When the (011) surface of Y6CrGe2S14 (P1) (ending in S over S and Y) is calculated with r2SCAN meta-GGA, the average surface formation energy is 0.66 J m⁻² and the isotropic part of the mean tensile surface stress is 1.5 N/m.